Relaxed structures from a DFT study of Ca on Hf's site next to Nb on Hf's site in HfO2 (P21/c)

They can include metastable forms, forms that only their symmetry keeps from distorting, and reference structures, such as a clean host or a free molecule. Many lattices were held, and may come from another functional. Learned potentials proposed many of the starting structures, and made any amorphous part.

A supercell with the defect (1 Ca, 46 Hf, 1 Nb and 96 O atoms, net moment 1 μB), relaxed in HSE06:
144
Lattice="-4.2489 10.3633 -5.2169 4.2489 10.3633 5.2169 11.0918 -5.1816 -5.2374" pbc="T T T"
Ca 7.681 5.288 -8.93
O 6.112 6.581 -7.843
O 6.538 3.74 -7.683
O 6.676 9.049 -7.734
O 8.476 0.885 -7.053
O 8.49 11.229 -7.06
O 3.339 6.035 -7.031
O 8.622 6.036 -6.871
Hf 5.083 4.969 -6.762
Hf 5.087 10.129 -6.769
Hf 7.251 2.347 -6.332
Hf 2.197 7.553 -6.317
Hf 7.276 7.555 -6.3
O 9.038 3.488 -6.09
O 9.011 -1.697 -6.033
O 3.9 3.459 -6.015
O 3.913 8.635 -6.032
O 9.014 8.638 -6.038
O -1.219 8.661 -5.993
O 10.819 -3.849 -5.445
O 10.845 1.256 -5.352
O 10.86 6.382 -5.394
O 5.732 1.251 -5.349
O 0.63 6.44 -5.34
O 5.73 6.419 -5.302
O 0.609 11.635 -5.33
O 5.727 11.601 -5.348
O 10.851 11.564 -5.35
O 6.225 3.918 -5.104
O 1.107 9.113 -5.106
O 6.224 9.086 -5.13
O 8.051 1.727 -4.447
O 2.929 6.91 -4.423
O 8.021 6.919 -4.403
O 2.917 12.09 -4.429
O 8.037 12.061 -4.448
O -2.147 12.231 -4.375
Hf 9.75 7.98 -4.157
Hf 4.647 13.164 -4.151
Hf 9.74 13.164 -4.163
Hf 9.79 -2.417 -4.146
Hf 4.648 2.811 -4.142
Hf 9.767 2.798 -4.142
Hf -0.441 7.979 -4.135
Hf 4.651 7.981 -4.143
Hf -0.324 13.232 -4.142
Hf 6.888 0.209 -3.708
Hf 11.981 0.212 -3.716
Hf 1.762 5.404 -3.706
Hf 6.863 5.393 -3.697
Hf 11.984 5.391 -3.719
Hf 1.758 10.569 -3.677
Hf 6.867 10.572 -3.708
Hf 11.977 10.571 -3.724
Hf 6.868 15.758 -3.712
O 8.602 -0.88 -3.43
O 3.477 4.321 -3.422
O 8.59 4.31 -3.445
O 3.484 9.495 -3.423
O 8.586 9.48 -3.426
O 3.487 14.685 -3.429
O 8.574 14.68 -3.436
O -1.435 9.551 -3.326
O 10.413 6.505 -2.764
O 10.409 11.647 -2.751
O 5.314 1.33 -2.732
O 10.419 1.335 -2.749
O 0.198 6.526 -2.726
O 5.304 6.522 -2.717
O 0.209 11.72 -2.718
O 5.31 11.694 -2.743
O 5.3 16.886 -2.74
O 5.788 -1.333 -2.504
O 5.78 3.845 -2.505
O 10.889 3.837 -2.531
O 0.661 3.862 -2.515
O 5.789 9.024 -2.513
O 10.899 9.014 -2.52
O 0.693 14.231 -2.508
O 5.782 14.203 -2.509
O 0.736 9.048 -2.444
O 7.623 0.864 -1.83
O 7.61 6.038 -1.804
O 2.502 6.058 -1.822
O 12.718 6.058 -1.846
O 2.525 11.242 -1.817
O 7.614 11.231 -1.826
O 2.509 16.422 -1.804
O 2.484 0.875 -1.739
Hf 9.331 10.137 -1.552
Hf 4.217 -0.216 -1.522
Hf -0.916 4.973 -1.528
Hf 4.22 4.977 -1.539
Hf 9.334 4.966 -1.549
Nb -0.972 10.119 -1.529
Hf 4.228 10.148 -1.539
Hf -0.897 15.313 -1.522
Hf 4.222 15.329 -1.54
Hf 1.29 2.419 -1.144
Hf 6.455 2.368 -1.109
Hf 11.543 2.367 -1.105
Hf 1.337 7.557 -1.084
Hf 6.443 7.558 -1.093
Hf 11.565 7.555 -1.103
Hf 1.325 12.721 -1.092
Hf 6.445 12.739 -1.093
Hf 1.301 17.938 -1.074
O 8.167 3.444 -0.834
O 3.071 3.476 -0.814
O 13.191 3.492 -0.823
O 3.055 8.645 -0.799
O 8.158 8.643 -0.812
O 3.042 13.823 -0.821
O 4.879 6.449 -0.111
O 9.989 6.44 -0.139
O 4.88 11.621 -0.134
O 0.138 19.357 0
O 0.262 3.924 0.107
O 10.45 3.921 0.093
O 5.404 3.958 0.096
O 0.194 9.11 0.088
O 5.364 9.117 0.1
O 10.467 9.111 0.097
O 0.238 14.253 0.105
O 5.349 14.291 0.102
O 2.073 6.894 0.8
O 7.188 6.927 0.798
O 12.299 6.898 0.782
O 2.061 12.08 0.787
O 7.178 12.085 0.81
O 2.051 17.304 0.826
Hf 3.792 7.993 1.078
Hf 8.91 8.001 1.072
Hf 3.779 13.172 1.055
Hf 6.035 5.436 1.533
Hf 6.002 10.574 1.518
O 2.6 4.248 1.792
O 2.604 9.487 1.803
O 7.727 9.503 1.819
O 2.612 14.68 1.795
O 4.436 6.52 2.496
O 4.458 11.71 2.453
O 4.929 9.04 2.689
Hf 3.35 10.144 3.697
